At the DFT (PBEsol) level, a (010) slab of B3AlP2As2 (Cm, monoclinic) (3.4 Å film) shows an average nearest-neighbor distance of 1.956 Å, a separation of the film's two opposite outermost atomic planes of 2.739 Å and a minimum distance between any two atoms of 1.841 Å.
At the r2SCAN+D3(BJ) level, Nb substituting for W (site 2 of 4) in W2SeTe3 (Pm) (25% Nb) shows an average DOS within approximately ±0.4 eV of the Fermi level of 0.307 states/eV per atom.
According to DFT (PBEsol), TiGeCSi (P3m1) has an average DOS within approximately ±0.2 eV of the Fermi level of 0.139 states/eV per atom.
According to DFT (PBE), a (11-20) slab of ZrWN2 (P-6m2, hexagonal) (3.6 Å film) (remark: doubtful: it includes the strain energy of another functional's geometry) has an E_surf of 1.4 J/m^2.
According to optB88-vdW, InGaS2 (P63mc) has a theoretical E_g (direct) of 0.898 eV.
At the r2SCAN meta-GGA level, a (110) slab of CoNiSi4 (C2/m, monoclinic) (10.8 Å film) shows an E_surf of 2.0 J/m^2.
According to rev-vdW-DF2, neutral V(W) in WO2 (P63/mmc, hexagonal) (24-atom cell) has a mean outward NN displacement Δr around the defect of 0.075 Å and a greatest distance moved by any host atom of 0.122 Å.
At the r2SCAN+D3(BJ)-ATM level, hexagonal GaS shows a reciprocal of the direction-averaged inverse hole effective mass of 0.503 m_e.
At the PET-OMat-S (machine-learned potential) level, Se(S) in La2Sb2TeS (P4/nmm, tetragonal) (1 in 4) shows a substitution energy E_sub of 0.2 eV.
According to DFT (PBE), a 2D slab of Pb2Sn2SO3 has an electron affinity χ of 2.5 eV.
According to DFT (PBE), the (100) surface of BaSrF4 (P4/nmm) (4.2 Å film) has an electron affinity χ of 1.0 eV.
At the revTPSS level, a neutral Si vacancy in FeSi-type RuSi (P213) (32-atom cell) shows a theoretical energy separation between the highest filled and lowest empty states of 0.000 eV.
According to r2SCAN meta-GGA, neutral V(Hf) in SrHfO3 (Pnma, orthorhombic) (40-atom cell) has a mean outward NN displacement Δr around the defect of 0.105 Å and a greatest distance moved by any host atom of 0.354 Å.
At the DFT-LDA level, a (100) slab of Pt2Mo-type VNi2 (Immm, orthorhombic) (7.5 Å film) shows a workfunction of 4.6 eV.
At the DFT-LDA level, neutral V(Sb) in LaSbTe (P4/nmm, tetragonal) (24-atom cell, from the pure elements) (remark: doubtful: it includes the strain energy of another functional's geometry) shows an energy of formation of 1.6 eV.
At the DFT (PBE) level, a (001) slab of PdSeS (P21/c, monoclinic) (11.6 Å film) (remark: doubtful: it includes the strain energy of another functional's geometry) shows an E_surf of 0.4 J/m^2.
According to DFT (PBEsol), a (11-20) slab of Ga2AlPAs2 (P3m1, trigonal) (4.0 Å film) has an E_surf of 0.6 J/m^2.
According to DFT (PBE), InGa3Te4 (I422, tetragonal) has a frequency of the highest optical mode at Γ in the computed cell of 216.8 1/cm.
At the MACE-MPA-0 (machine-learned potential) level, a (100) slab of Cu2NiSn (Pmmn, orthorhombic) (4.3 Å film) shows an E_surf of 0.9 J/m^2.
According to DFT (PBEsol), Ga3Al3AsP5 (Cm, monoclinic) has a reciprocal of the direction-averaged inverse hole effective mass of 0.257 m_e, a Hill shear modulus of 47.60 GPa, an E_VRH of 120.0 GPa, a frequency of the highest optical mode at Γ in the computed cell of 435.0 1/cm, a mixing enthalpy with respect to Cm GaAlAs2 and Cm GaAlP2 of 0.293 meV atom⁻¹ and a Poisson's ratio (Voigt–Reuss–Hill average) of 0.261.
At the optB88-vdW level, TiWGe2Si2 (F222, orthorhombic) shows an average DOS within approximately ±0.4 eV of the Fermi level of 0.395 states/eV per atom.
At the DFT-LDA level, Cd(Al) (site 1 of 6) in Ta2NbWAl12 (Pmmm, orthorhombic) (1 in 24) shows an average DOS within approximately ±0.4 eV of the Fermi level of 0.200 states/eV per atom.
At the DFT (PBEsol) level, the (11-20) surface of Ti2NO (R-3m) (4.5 Å film) shows an E_surf of 2.5 J/m^2.
According to DFT (PBE), InAl2Sb3 (P3m1, trigonal) has a theoretical bandgap of 0.4 eV.